Cs₂TeO₂F₄ (I4/mmm), at 4 GPa by HSE06 hybrid DFT → computed minimum direct energy gap 5.329 eV
BeHg3S2Se2 (R3m) by DFT (PBEsol) → computed band gap 0.00 eV
C4H4N8 (P21/c), at 1 GPa by rVV10 → CBM effective mass 1.55 m₀
Mg4ZnS4Se (P1) by PET-OMat-S (machine-learned potential) → K0 55 GPa
Au₂MnCa (Fm-3m) by PBEsol+DMFT → maximum dynamically screened moment of a d shell in the paramagnetic state 3.845 Bohr magnetons, max. d-shell μ_inst 3.905 Bohr magnetons
Cu₄Zr₆ScY (Pmm2) by r2SCAN meta-GGA → mean atomic volume 19.9 Å3/atom
MoNb₃Se₂Te₆ (P3m1), uniaxially strained by -1.5% along [1-100] by r2SCAN+rVV10 → a-axis lattice constant 3.555 Å, ρ 7.065 g/cm³, average nearest-neighbor distance 2.722 Å, minimum first-shell distance around Te 2.717 Å, longest Te bond length in the first coordination shell 2.790 Å, mean ε_trans 0.448 %
Ag₂Sr₂PSb (P-6m2) by DFT (PBEsol) → elastic stiffness c33 63.18 GPa, elastic stiffness c44 28.81 GPa, Hill-averaged Poisson ratio 0.252, polycrystalline longitudinal sound velocity 4.031 km s⁻¹, shear sound speed (polycrystalline) 2.320 km s⁻¹, Debye temperature ΘD from the average sound velocity 262.0 K
C8H8Br4 (P21/c), +2.25% biaxial strain in the (001) plane by r2SCAN+D3(BJ) (remark: doubtful) → CBM effective mass 2.53 m₀
Ni₂FeB (Pnma) by DFT-LDA → magnetization M 0.66 Bohr magnetons per atom
SnNi₂La₂SiC₂ (P4mm) by PET-OMat-S (machine-learned potential) (remark: without LO-TO splitting) → highest Γ-point phonon frequency 770 cm-1
Ge₂SeTe (Pmn2₁), biaxial ε∥ = -1.2%, (010) plane by HSE06 hybrid DFT → computed band gap 0.60 eV
Ca2BiNbO6 (C2/m), -1% uniaxial strain along [010] by HSE06 hybrid DFT → computed minimum direct energy gap 3.148 eV, hole conductivity effective mass (directional harmonic mean) 0.519 m₀, elastic strain energy 0.808 meV atom⁻¹, axial stress under uniaxial loading (tensile positive) -1.652 GPa
alpha-krypton difluoride (I4/mmm) by DD-RSH-CAM → computed band gap 8.36 eV
Mo₃SnS₇Te (P3m1), strained +3% in shear between [1-100] and [0001] by rev-vdW-DF2 → elastic strain energy 0.327 meV atom⁻¹, shear stress τ 0.245 GPa
Sr2AlNbO6 (Fm-3m), +3% biaxial strain in the (001) plane, other dimensions held by HSE06 hybrid DFT → average nearest-neighbor distance 2.125 Å, minimum first-shell distance around O 1.906 Å, longest O bond length in the first coordination shell 2.007 Å
Ga₅PdRu₄ (P4/mmm) by HSE06 hybrid DFT → computed band gap 0.00 eV
KGeP (P6₃mc) by r2SCAN meta-GGA → hole conductivity effective mass (directional harmonic mean) 0.401 m₀
Ti3Fe2Pt (P4/mmm) by r2SCAN meta-GGA → near-Fermi-level density of states (DOS, window half-width ≈ 0.2 eV) 0.589 states/eV per atom, G_VRH 87.98 GPa, E_Hill 230.9 GPa, elastic stiffness c11 385.2 GPa, elastic stiffness c12 83.31 GPa, elastic stiffness c13 141.7 GPa
ZrCaK₂Se₄ (P2/m) by HSE06 hybrid DFT → computed band gap 1.60 eV
HgPbS (P3m1) by HSE06+BSE → median optical transition energy 2.773 eV
carbon dioxide-III (Cmce), at 6 GPa by HSE06+D3 (remark: doubtful: two programs disagree under rVV10) → hole conductivity effective mass (directional harmonic mean) 2.019 m₀
Al3N2As (Cmc21), +0.75% biaxial strain in the (001) plane by r2SCAN meta-GGA → CBM effective mass 0.34 m₀
delafossite CuScO₂ (R-3m), biaxial ε∥ = +4.5%, (0001) plane by HSE06 hybrid DFT → CBM effective mass 0.72 m₀